Calculated properties

PBEsol gives Ba<sub>3</sub>La<sub>4</sub>O<sub>9</sub> (R32, No. 155) an elastic Debye temperature of 286.5 K.

LDA predicts that In4NPAs2 (I-4) has an energy of formation of -0.14 eV/atom.

optPBE-vdW gives MgZr2Al (P4/mmm) (remark: without LO-TO splitting) a top optical phonon of 287 cm-1.

TM predicts that Pt4SiP (R-3m) has an energy of formation of -0.44 eV/atom.

HISS predicts that CuSiAsS (R3m, No. 160) has a calculated smallest direct gap of 1.711 eV.

MACE-MPA-0 (machine-learned potential) gives LaPtGe<sub>3</sub> (I4mm, No. 107) (+1.5% uniaxial strain along [001]) a lowest optical phonon at the zone centre (negative if imaginary) of 69.57 cm⁻¹.

PBEsol predicts that Mg3CuAg2 (P4/mmm) has a volume of 16.8 Å³/atom.

WC predicts that V<sub>4</sub>AgAlC<sub>2</sub> (P-6m2, No. 187) (remark: doubtful: it includes the strain energy of another functional's geometry) has an energy of formation of -0.44 eV/atom.